First-principles data

PET-OMat, harmonic (on a structure that the potential relaxed and DFT didn't) gives CrO(SO4) (space group P-1) a lowest optical phonon at Γ (negative if imaginary) by a learned potential of 10 cm⁻¹, a highest phonon at Γ without the LO shift by a learned potential of 1090 cm⁻¹, a lowest phonon among the waves that double the cell (negative if imaginary) by a learned potential of -33 cm⁻¹, a most imaginary phonon (negative, or 0 if there is none) by a learned potential of -33 cm⁻¹ and a top of the phonon spectrum by a learned potential of 1109 cm⁻¹.
r²SCAN predicts that cubic OsFeV2 (space group Fm-3m) has a net moment of 0.0 μB/atom.
r2SCAN+rVV10 predicts that monoclinic MnO3H3 (space group Cc) has a largest atomic moment of 3.36 μB, a magnetisation of 0.87 T, a size of the spin polarisation at Fermi level of 100 % and a lead of parallel spins over the best other order of 13 meV per magnetic atom.
DD-RSH-CAM with spin-orbit coupling predicts that RaBaSiS4 (space group Pnma) has a calculated excess of the least direct gap over the band gap by DD-RSH-CAM of 0.02 eV.
PBEsol+DMFT at 600 K with a fixed double counting, paramagnetic predicts that orthorhombic CoLaH5 (space group Immm) (double counting: fixed, kelvin: 600) has a paramagnet's gap by DMFT of 0.0 eV, a mass enhancement by DMFT of 1.7, an electronic heat capacity coefficient γ by DMFT, per formula unit of 3.5 mJ/(mol K²), a paramagnet's largest lasting local moment along one axis by DMFT of 0.3 μB and a largest instantaneous local moment along one axis by DMFT of 1.32 μB.
DD-r2SCANH with spin-orbit coupling predicts that tetragonal BaNaAs (space group P4/nmm) has a calculated band gap of 1.2 eV.
DD-r2SCANH with spin-orbit coupling predicts that rhombohedral Al2BiNaO6 (space group R3) has an excess of the least direct gap over the band gap by DD-r2SCANH of 0.24 eV.
r²SCAN gives monoclinic Cu4Cs6O9 (space group Cm) a volume of 25 Å³/atom.
r2SCAN+rVV10 gives MoO3 (space group P-1) (no spin) a calculated band gap of 1.2 eV. Experiment gives MoO3 (Pnma) a band gap of 2.9 eV.
r²SCAN predicts that trigonal BiTeBr (space group P3m1) has a density of 6.24 g/cm³ and a cohesive energy of 2.52 eV/atom. Experimentally, BiTeBr (P3m1) has a density of 6.65 g/cm³ (experimental density).
Slack's formula on r2SCAN+rVV10's elastic constants gives cubic KCs2Sb (space group F-43m) a lattice thermal conductivity at 300 K by Slack's formula of 1.2 W/(m K).
HSE gives Li2SiO3 (space group C2/m) a calculated least direct gap of 9.20 eV.